{"formula": "orthorhombic Ba2CdF6", "sg": "Immm", "xc": "PBEsol", "remark": "without LO-TO splitting", "highest Γ-point phonon frequency [cm^-1]": 343}